| formula | space group | case | functional | remark | result |
|---|---|---|---|---|---|
| Ga2Al4As5Sb | Cm | Si substituting for As (site 2 of 5), 1 in 15 | r²SCAN | - | substitutional energy 1.98 eV |
| ordered TiTa0.5Nb0.5C2 | P4mm | point defect Sc_Ti (site 1 of 2), sublattice concentration 1/8 | optB88-vdW | - | density of states N(E) averaged over approximately EF ± 0.4 eV 0.271 states/eV per atom |
| Ti2PbN | R-3m | - | HISS | - | calculated band gap 0.00 eV |
| CaSc4Se5 | C2/m | point defect Hf_Sc (site 1 of 2), sublattice concentration 1/12 | r2SCAN+SOC | - | density of states N(E) averaged over approximately EF ± 0.4 eV 0.466 states/eV per atom |
| ScNbSi | I4/mmm | neutral point defect Sc_Nb, 30-atom simulation cell, with respect to the elemental phases | HSE | doubtful: it includes the strain energy of another functional's geometry | ΔEf 0.24 eV |
| CeY3Rh4P4 | C2 | - | PET-OMat-S (machine-learned potential) | - | average volume per atom 18.8 Å3/atom |
| La2Rh4ZnGa3 | P-4m2 | neutral Rh vacancy (site 2 of 3), 30-atom cell, from the pure elements | GGA-PBEsol | - | ΔEf 1.76 eV |
| CrRh2Sn | I4/mmm | neutral point defect v_Sn, supercell size: 32 atoms | r²SCAN | - | mean outward relaxation of the nearest neighbours around the defect -0.079 Å; displacement d_max of the most displaced host atom 0.112 Å |
| Ca2RuSi2 | C2/m | - | vdW-DF3-opt1 | - | density of states N(E) averaged over approximately EF ± 0.4 eV 0.531 states/eV per atom |
| Zr2Ti2MoC4 | Cm | - | MACE-MPA-0 (machine-learned potential) | - | bulk modulus 200 GPa |
| BaCaGeS4 | P21/m | point defect N_S (site 1 of 3), sublattice concentration 1/16 | LDA | doubtful | calculated largest energy gap near the Fermi level 2.023 eV |
| ordered VPtS0.5Se3.5 | Pm | neutral point defect Va_Se (site 6 of 7), supercell size: 24 atoms | r2SCAN+D3(BJ) | - | mean outward relaxation of the nearest neighbours around the defect 0.004 Å; displacement d_max of the most displaced host atom 0.248 Å |
| Ca2PtAu | P21/m | - | SevenNet-l3i5 (machine-learned potential) | - | lowest zone-centre optic mode frequency (negative when imaginary) 44.43 1/cm |
| Hf3Pt4Si4 | C2/m | - | mBEEF | - | density of states N(E) averaged over approximately EF ± 0.4 eV 0.274 states/eV per atom |
| NbFeNi2 (1 0 0) | I4/mmm | t_film = 3.6 Å | HSE | - | density of states N(E) averaged over approximately EF ± 0.2 eV 0.333 states/eV per atom; DOS spin polarization near EF -33.01 %; largest local magnetic moment (spin contribution) 3.069 μB |
| La2Ni2Ga (0 1 0) | C2/c | t_film = 8.2 Å | HSE | - | calculated band gap 0.00 eV |
| Sc4Pt2AgCu | R-3m | neutral Pt vacancy, 32-atom cell | GGA-PBEsol | - | density of states N(E) averaged over approximately EF ± 0.4 eV 0.750 states/eV per atom |
| Sr2Au2Sb | P4/mbm | - | r²SCAN | - | calculated band gap 0.00 eV |
| Sc3Te2S2 | C2/m | - | GGA-PBEsol | - | average volume per atom 22.7 Å3/atom |
| ordered ZnSiP0.5As1.5 | C2 | - | PET-MAD-S 1.6+D3(BJ) (machine-learned potential) | - | bulk modulus 76 GPa |
| V5Mo3 | P4/mmm | Nb substituting for Mo (site 2 of 2), 1 in 12 | r²SCAN | - | unit-cell parameter a 3.049 Å; cell parameter along the c axis 12.15 Å; avg. dopant–NN distance (8 neighbors) 2.670 Å; per-atom volume change ΔV/V0 0.574 % |
| Sn3Se4 (1 1 0) | C2/m | t_film = 7.6 Å | LDA | - | ionization potential 5.07 eV |
| SiSbSe3 | - | neutral point defect Se_Si in a sheet, supercell size: 30 atoms | r²SCAN | - | geometric thickness (center to center of the outermost atoms) 3.822 Å; mean outward relaxation of the nearest neighbours around the defect 0.184 Å; displacement d_max of the most displaced host atom 0.390 Å |
| HfTi2CrC4 | C2/m | (010) surface, 7.7 Å film | GGA-PBEsol | - | calculated band gap 0.00 eV |